rev-vdW-DF2 run on 1T-titanium disulfide finished: crystallographic density Dx = 3.30 g/cm³, energy above the convex hull of competing phases = -18 meV atom⁻¹ [measured: density 3.27 g/cm³ (C6)]
r²SCAN+U run on scandium tungsten oxide ScWO₃ (R-3) finished: net magnetization = 0.00 Bohr magnetons per atom
r²SCAN run on Zr₆O₂N(112) surface (Pnnm) finished: work function Φ = 3.31 eV
r²SCAN run on nickel cobalt rhodium sulfide Ni₄Co₄RhS₈ (F-43m) finished: mean atomic volume = 14.6 Å³/atom
r²SCAN run on YB (Cmcm) (remark: the magnetic order is undecided) finished: net magnetization = 0.09 Bohr magnetons per atom
r²SCAN+rVV10 run on copper tin oxide Cu₃SnO₅ (P2₁/c) finished: net magnetization = 0.00 Bohr magnetons per atom
r²SCAN+rVV10 run on lanthanum titanium arsenide LaTiAs₂ (Cmcm) finished: formation enthalpy = -1.13 eV per atom
r²SCANh run on Zn₄SbSe₂I (I-42m) finished: calculated electronic band gap = 1.71 eV
r²SCAN+rVV10 run on tin ruthenium selenide SnRu₂Se₄ (P1) finished: mean atomic volume = 19.4 Å³/atom
r²SCAN run on silver hafnium oxide Ag₂HfO₃ (P6₃cm), no spin finished: mean atomic volume = 15.2 Å³/atom
r²SCAN run on Tb₃Cr₃Ge₂Te₂ (P4mm) (remark: 4f moments left out; the magnetic order is undecided) finished: largest atomic magnetic moment = 3.82 μ_B, magnetization = 0.21 T, modulus of the electron spin polarization P(EF) = 20 %, energy advantage of parallel spin alignment over the best alternative arrangement = -319.8 meV per magnetic atom
r²SCAN run on Li₂B₃O₄N (Cmc2₁) finished: bulk modulus B = 189 GPa